Task: estimate the r²SCAN+rVV10 result for the (111) surface of CaScPd2 (space group Fm-3m).
Answer: surface energy 1.24 J m⁻²